compound; symmetry; system; measured; functional; remark; result
cubic zinc monoselenide (1 1 0) surface; -; film thickness 17.9 Å; -; DFT-PBEsol; -; "nearest-neighbor distance averaged over all atoms 2.415 angstrom; slab thickness d between the centres of the outermost atoms 16.30 angstrom; closest atom–atom distance 2.377 angstrom"
Al2SeS; P3m1; sheet, 1 layer; -; r2SCAN+D3(BJ); -; calculated direct band gap 3.078 eV
MoTe4W; No. 12; free-standing 2D crystal, 1 monolayer; -; rVV10; -; cleaving energy 0.5 J/m2
Cu4Ni; No. 12; -; -; DFT-r2SCAN; -; density of states N(E) averaged over approximately E_F ± 0.2 eV 0.411 states/eV per atom
Co3Ge2SiTi3; No. 143; neutral germanium vacancy (next to 3 Co and 6 Ti), 27-site supercell; -; vdW-DF-cx; -; density of states N(E) averaged over approximately E_F ± 0.4 eV 0.697 states/eV per atom
4H-stannic sulfide; -; free-standing 2D crystal, 4 ML; SnS2 (P-3m1): electron affinity 4.16 eV (single crystal, 300 K, slight surface contamination, possible band bending, XPS and IPES); PBE+D3; doubtful; EA 5.3 eV
GeMoSi; No. 62; -; -; DFT-PBE; doubtful: it includes the strain energy of another functional's geometry; formation energy per atom -0.3 eV/atom
ZnSiN2; P3m1; O substituting for N (next to 3 Si and 1 Zn), 1 in 18; -; r2SCAN+D3(BJ); doubtful: it includes the strain energy of another functional's geometry; substitution energy 0.7 eV
AgF3Rb; No. 221; neutral fluorine vacancy, relative to the pure elements, supercell of 35 atoms; -; DFT-r2SCAN; -; formation enthalpy 2.2 eV
ferroelectric lithium metaniobate (11-20) surface; No. 161; film thickness 5.1 Å; LiNbO3 (R3c): electron affinity 1.5 eV; HSE06@PBE; -; EA 2.3 eV
NbScSi2Te8; No. 8; -; -; DFT-PBEsol; -; formation energy per atom -0.4 eV/atom
CNb2P; No. 194; oxygen on the carbon site, on 1 of 8 sublattice sites; -; SevenNet-l3i5 (machine-learned potential); -; substitution energy -1.4 eV
B2NP; No. 160; -; -; DFT-r2SCAN; -; "a-axis lattice constant 2.908 angstrom; c lattice constant 14.42 angstrom; ρ 3.143 g/cm³; nearest-neighbor distance averaged over all atoms 1.691 angstrom; closest atom–atom distance 1.584 angstrom"
Ge3Sn; No. 122; -; -; DFT-PBE; -; cell volume per atom 22 Å3/atom
diamond cubic elemental silicon (1 1 1) surface; -; slab thickness 12.6 Å, H-passivated; -; DFT-PBE; -; EA 3.8 eV
HfS2Se2Sn; No. 6; -; -; PBE+D3(BJ); -; formation energy per atom -0.9 eV/atom